formula & space group & case & theory & heat of solution of Fe on Si's site [eV] & heat of solution of Fe on Si's site at saturation [eV] & change of volume by one atom of Fe on Si's site [Å³] \\
\hline
Hf4SiC2 & Cmcm & dilute Fe solute & GGA-PBEsol & 0.53 & 1.09 & -2.3 \\